First-principles data

1. Sr$_{2}$Pt$_{4}$Ge$_{3}$Bi (space group P$\bar{4}$m2): DFT-r2SCAN electron occupation of the 6s subshell per bismuth atom 1.8, band center ε_6s − E$_{F}$ of occupied Bi states -11.52 eV, electron occupation of the 6p subshell per bismuth atom 3.4, band center ε_6p − E$_{F}$ of occupied Bi states -3.81 eV